compound  space group  case  theory  remark  result  observed
NiSi<sub>2</sub>  Fm-3m  vanadium incorporated on the Si sublattice, 3.85% V  r2SCAN  -  lattice parameter along the a axis 5.388 Å; average bond length at the dopant site (4 nearest neighbors) 2.457 Å; lattice volume change on a per-atom basis 0.258 %  -
CuAl2O4  Fd-3m  -  PBEsol  -  lattice parameter along the a axis 8.079 Å  a = 8.064 Å (spinel)
Sc<sub>4</sub>SnC<sub>2</sub>Se  P-6m2  -  r2SCAN  -  lattice parameter along the a axis 3.443 Å; c-axis lattice parameter 13.56 Å  -
ε-Fe<sub>5</sub>Al<sub>8</sub>  -  -  r2SCAN  -  lattice parameter along the a axis 8.766 Å  -
HfZrCTe  P-3m1  Ti substituting for Hf, 1 in 8  r2SCAN  -  lattice parameter along the a axis 3.532 Å; c-axis lattice parameter 13.15 Å; average bond length at the dopant site (3 nearest neighbors) 2.294 Å; lattice volume change on a per-atom basis -0.725 %  -
SrHfP<sub>2</sub>  R3m  Te incorporated on the P sublattice (Te<sub>P</sub>) (6-fold site), 1 in 14  r2SCAN  -  lattice parameter along the a axis 3.910 Å; c-axis lattice parameter 21.30 Å; average bond length at the dopant site (6 nearest neighbors) 3.026 Å; lattice volume change on a per-atom basis 2.118 %  -
Y<sub>3</sub>Ag<sub>3</sub>Si<sub>2</sub>Ge  P31m  Sb incorporated on the Si sublattice (Sb<sub>Si</sub>), 1 in 6  r2SCAN  -  lattice parameter along the a axis 7.101 Å; c-axis lattice parameter 4.253 Å; average bond length at the dopant site (9 nearest neighbors) 3.007 Å; lattice volume change on a per-atom basis 1.870 %  -
La<sub>3</sub>CuSiS<sub>7</sub>  P6<sub>3</sub>  Se incorporated on the S sublattice (Se<sub>S</sub>) (site 3 of 3), 1 in 28  r2SCAN  -  lattice parameter along the a axis 10.38 Å; c-axis lattice parameter 5.860 Å; d<sub>avg</sub> (doped site to nearest atom) 2.277 Å; lattice volume change on a per-atom basis 0.426 %  -
BeZnTe2  Pmn21  As substituting for Te (next to 1 Be and 3 Zn), 1 in 16  r2SCAN  -  lattice parameter along the a axis 4.122 Å; lattice parameter b 8.291 Å; c-axis lattice parameter 5.854 Å; average bond length at the dopant site (4 nearest neighbors) 2.351 Å; lattice volume change on a per-atom basis -1.804 %  -
Cu<sub>3</sub>Nb<sub>2</sub>O<sub>8</sub>  P-1  Ba incorporated on the Nb sublattice (Ba<sub>Nb</sub>), 1 in 4  r2SCAN  not the ground state  lattice parameter along the a axis 5.560 Å; lattice parameter b 5.395 Å; c-axis lattice parameter 6.321 Å; average bond length at the dopant site (6 nearest neighbors) 2.662 Å; lattice volume change on a per-atom basis 8.652 %  -
Zr<sub>3</sub>Pd<sub>12</sub>In  P4/mmm  -  r2SCAN  -  lattice parameter along the a axis 3.999 Å; c-axis lattice parameter 15.99 Å  -
GeS<sub>2</sub>  I-42d  In incorporated on the Ge sublattice (In<sub>Ge</sub>), 1 in 16  r2SCAN  -  lattice parameter along the a axis 5.656 Å; c-axis lattice parameter 9.135 Å; average bond length at the dopant site (4 nearest neighbors) 2.462 Å; lattice volume change on a per-atom basis 0.480 %  -
CaAl<sub>2</sub>B<sub>2</sub>O<sub>7</sub>  R32  -  HSE06  -  lattice parameter along the a axis 4.803 Å; c-axis lattice parameter 23.66 Å  -
Pd<sub>3</sub>Se<sub>2</sub>  R3  S incorporated on the Se sublattice (S<sub>Se</sub>), 1 in 14  r2SCAN  -  lattice parameter along the a axis 6.444 Å; c-axis lattice parameter 7.830 Å; average bond length at the dopant site (6 nearest neighbors) 2.470 Å; lattice volume change on a per-atom basis -0.633 %  -
bixbyite In<sub>2</sub>O<sub>3</sub>  -  Au incorporated on the In sublattice (Au<sub>In</sub>) (site 1 of 2), 1 in 16  r2SCAN  -  lattice parameter along the a axis 10.16 Å; average bond length at the dopant site (6 nearest neighbors) 2.215 Å; lattice volume change on a per-atom basis 0.182 %  -
ordered Mg<sub>0.25</sub>Hg<sub>0.5</sub>Zn<sub>0.25</sub>S  P3m1  Cd incorporated on the Hg sublattice (Cd<sub>Hg</sub>) (site 2 of 2), 5.56% Cd  HSE06  -  lattice parameter along the a axis 4.054 Å; c-axis lattice parameter 13.27 Å; average bond length at the dopant site (4 nearest neighbors) 2.524 Å; lattice volume change on a per-atom basis -0.054 %  -
LiSeAsS  Cm  -  r2SCAN  -  lattice parameter along the a axis 5.453 Å; lattice parameter b 5.356 Å; c-axis lattice parameter 5.649 Å; interaxial angle β in the conventional cell 93.58 degrees  -
HfZrCN  I-4m2  -  r2SCAN  -  lattice parameter along the a axis 4.618 Å; c-axis lattice parameter 9.224 Å; mass density 9.987 g/cm³; mean nearest-neighbor separation 2.290 Å; shortest interatomic contact 2.282 Å  -
In<sub>3</sub>PAsSb  P-4m2  Ge incorporated on the In sublattice (Ge<sub>In</sub>) (next to 2 As and 2 P), 1 in 12  r2SCAN  -  lattice parameter along the a axis 4.383 Å; c-axis lattice parameter 18.37 Å; average bond length at the dopant site (4 nearest neighbors) 2.494 Å; lattice volume change on a per-atom basis -0.796 %  -
ordered In<sub>0.625</sub>Ga<sub>0.375</sub>Se  Pm  S incorporated on the Se sublattice (S<sub>Se</sub>) (site 8 of 8), 12.5% S  r²SCAN+D3(BJ)  -  lattice parameter along the a axis 6.753 Å; lattice parameter b 3.894 Å; c-axis lattice parameter 16.56 Å; average bond length at the dopant site (3 nearest neighbors) 2.522 Å; lattice volume change on a per-atom basis -1.431 %  -
Na<sub>2</sub>PtS<sub>2</sub>  Cmc2<sub>1</sub>  Te incorporated on the S sublattice (Te<sub>S</sub>) (7-fold site), 1 in 12  r2SCAN  -  lattice parameter along the a axis 3.584 Å; lattice parameter b 10.46 Å; c-axis lattice parameter 11.02 Å; average bond length at the dopant site (2 nearest neighbors) 2.597 Å; lattice volume change on a per-atom basis 3.231 %  -
AgCu4Sn  F-43m  Ge substituting for Sn, 1 in 4  r2SCAN  -  lattice parameter along the a axis 6.954 Å; average bond length at the dopant site (16 nearest neighbors) 2.896 Å; lattice volume change on a per-atom basis -1.054 %  -
ordered AlP<sub>0.125</sub>As<sub>0.625</sub>Sb<sub>0.25</sub>  Cm  -  r2SCAN  -  lattice parameter along the a axis 7.071 Å; lattice parameter b 4.082 Å; c-axis lattice parameter 26.84 Å  -
Cs3CdBr5  I4/mcm  Zn substituting for Cd, 1 in 4  HSE06  -  lattice parameter along the a axis 9.796 Å; c-axis lattice parameter 15.92 Å; average bond length at the dopant site (4 nearest neighbors) 2.424 Å; lattice volume change on a per-atom basis -0.886 %  -
Ta<sub>3</sub>Al<sub>2</sub>C  P4<sub>1</sub>32  Hf incorporated on the Ta sublattice (Hf<sub>Ta</sub>), 1 in 12  r2SCAN  -  lattice parameter along the a axis 7.085 Å; average bond length at the dopant site (2 nearest neighbors) 2.257 Å; lattice volume change on a per-atom basis 0.944 %  -
NiCuSn<sub>2</sub>  P-3m1  In incorporated on the Sn sublattice (In<sub>Sn</sub>), 1 in 18  r2SCAN  -  lattice parameter along the a axis 4.018 Å; c-axis lattice parameter 5.064 Å; average bond length at the dopant site (6 nearest neighbors) 2.673 Å; lattice volume change on a per-atom basis 0.018 %  -
ordered In<sub>0.6</sub>Al<sub>0.4</sub>P<sub>0.2</sub>Sb<sub>0.8</sub>  R3m  -  r2SCAN  -  lattice parameter along the a axis 4.438 Å; c-axis lattice parameter 54.26 Å  -
NaBa<sub>2</sub>Ta<sub>3</sub>O<sub>9</sub>  P-3m1  -  r2SCAN  -  lattice parameter along the a axis 5.723 Å; c-axis lattice parameter 7.011 Å  -
Ta<sub>2</sub>Nb<sub>4</sub>CN<sub>5</sub>  C2/m  -  r2SCAN  -  lattice parameter along the a axis 12.23 Å; lattice parameter b 2.987 Å; c-axis lattice parameter 7.584 Å; mass density 10.54 g/cm³; mean nearest-neighbor separation 2.202 Å; interaxial angle β in the conventional cell 112.0 degrees  -
ordered Cd<sub>0.4</sub>Zn<sub>0.6</sub>S<sub>0.6</sub>Se<sub>0.4</sub>  Imm2  -  PBEsol  -  lattice parameter along the a axis 3.969 Å; lattice parameter b 3.988 Å; c-axis lattice parameter 28.48 Å  -
Cr4GeC2P  P-6m2  Se substituting for P, 1 in 4  r2SCAN  -  lattice parameter along the a axis 3.043 Å; c-axis lattice parameter 11.59 Å; average bond length at the dopant site (6 nearest neighbors) 2.482 Å; lattice volume change on a per-atom basis 2.856 %  -
LaNi<sub>3</sub>Cu<sub>2</sub>  P6/mmm  -  r2SCAN  -  lattice parameter along the a axis 5.049 Å; c-axis lattice parameter 3.927 Å  -